At the scalar-relativistic CCSD(T) level, an isolated system of one neutral potassium atom and one neutral rhenium atom (lowest electronic state found, classical scattering, repulsive part of the potential, vs. center-of-mass energy) (remark: not checked against measurements; less sure, as one determinant describes the pair poorly) shows a MTCS at 100 eV of 4.26 Å², a MTCS at 300 eV of 2.65 Å² and a MTCS at 1000 eV of 1.45 Å².
At the HISS level, F occupying the oxygen site in underdense a-InGaZnO$_{4}$ (ρ = 5.53 g cm⁻³) (avg. over sites) (remark: a learned potential made the glass; not checked against measurements) shows an O-vacancy filling reaction energy vs. ½F$_{2}$ (q$_{empty}$ = 0, q$_{filled}$ = +1, E$_{F}$ at CBM, favorable below zero) of -4.40 eV and an O-vacancy filling reaction energy vs. ½F$_{2}$ (q$_{empty}$ = +2, q$_{filled}$ = +1, E$_{F}$ at CBM, favorable below zero) of -5.31 eV.
At the HSE06-D3(BJ)//r²SCAN+rVV10 level, tetrakis(dimethylamido)hafnium adsorbed on a full inhibitor layer of hexafluoroacetylacetone (enol) (bound by Hhfac + NH2* → C5HO2F6* + NH3; 1.7 per nm²) on amorphous Si$_{3}$N$_{4}$ with surface densities of 4.3 NH$_{2}$ and 4.3 NH per nm² (supercell area of 1.16 nm²) (remark: not checked against measurements; one patch of a glass that a learned potential made; the slab has a lower form) shows an adsorption energy for molecular (undissociated) adsorption, negative if favorable of -0.59 eV.
According to r²SCAN + Boltzmann transport, AuAl (space group P21/m) (remark: this method missed its lab check) has a ρ$_{xx}$ at 295 K (phonon-limited, along a) of 18.1 μΩ cm, a phonon-limited resistivity at 295 K, yy component, along b of 14.7 μΩ cm, an electron–phonon-limited resistivity ρ$_{zz}$(295 K) of 8.06 μΩ cm, an electron–phonon-limited resistivity ρ$_{xz}$(295 K) of 0.812 μΩ cm and a phonon-limited electrical resistivity at 295 K, averaged over directions of 12.1 μΩ cm.
According to ωB97M-V//PBE0-D3(BJ), the gas-phase reaction GaH2(OiPr) → GaH3 + Me2CO (remark: not checked against measurements) has a molar enthalpy of reaction, Δ_rH_m, at 298 K of 110.7 kJ mol⁻¹, a reaction Gibbs free energy at 298 K and 1 bar of 64 kJ mol⁻¹, a reaction Gibbs free energy at 500 K and 1 bar of 33 kJ mol⁻¹ and a reaction Gibbs free energy at 700 K and 1 bar of 2 kJ mol⁻¹.
According to transition-state theory on optB88-vdW//r²SCAN+rVV10, (cyclopentadienyl)tris(dimethylamido)hafnium adsorbed on a full inhibitor layer of butylphosphonic acid (bound by BuPO3H2 + OH* → PC4H10O3* + H2O; 3.4 per nm²) on amorphous SiO2 with 4.1 OH per nm² (1.45 nm² cell, gas at 10 Pa) (remark: not checked against measurements; one patch of a glass that a learned potential made; the slab has a lower form; with estimated vibrations) has a log10 of the fractional coverage of physisorbed or chemisorbed intact molecules in equilibrium with the gas at 250 °C, not counting reactions of -6.3.
According to r²SCAN+rVV10, the reaction Mo(CO)6 → Mo(CO)5* + CO* at a full inhibitor layer of hexafluoroacetylacetone (enol) (bound by Hhfac → C5HO2F6* + ½ H2; 2.6 per nm²), less one molecule per cell, on pristine Mo(110) (supercell area of 1.54 nm²) (remark: not checked against measurements) has an E(adsorbed products) − E(separated reactants) of -3.81 eV.
At the r²SCAN level, the O interstitial in alpha-CaF$_{2}$ (remark: the guest may have taken a host atom's site) shows a Bader charge of the O atom in charge state -1 of -0.90 e and a Bader charge of the O atom in charge state -2 of -1.45 e.
According to r²SCAN+rVV10//rev-vdW-DF2, bond scission in adsorbed SiH$_{2}$Cl yielding SiH$_{2}$* + Cl* on the Ni/Si termination of NiSi(010) (Miller indices for b < a < c) (remark: not checked against measurements) has a ΔE of reaction with adsorbates at infinite separation of -0.92 eV.
At the r²SCAN+rVV10//rev-vdW-DF2 level, NO adsorbed on Al-terminated γ-TiAl(110) (remark: the same calculation in rev-vdW-DF2 missed its lab check on binding energies; the slab's lower magnetic state isn't used) shows an adsorption Gibbs free energy ΔG$_{ads}$(T, p) at T = 200 °C and p = 10 Pa, harmonic approximation of -2.61 eV, an adsorption Gibbs free energy ΔG$_{ads}$(T, p) at T = 300 °C and p = 10 Pa, harmonic approximation of -2.35 eV and an adsorption Gibbs free energy ΔG$_{ads}$(T, p) at T = 400 °C and p = 10 Pa, harmonic approximation of -2.09 eV.
At the rev-vdW-DF2 level, the coincidence interface of Cu(111) with two sheets of graphene (12 surface cells on 13 of graphene, rotated 16.1°, with graphene strained by -1.5% and -1.5%) (remark: the same calculation in r2SCAN missed its lab check; an idealized interface) shows an interfacial work of adhesion of 0.37 J/m2.
According to r²SCAN, zb-AlN:Sc with Sc on 25% of cation sites (0 GPa, Al$_{36}$Sc$_{12}$N$_{48}$ quasirandom supercell, single configuration) (remark: not checked against measurements) has an energy relative to the wurtzite phase of 32.7 meV per formula unit.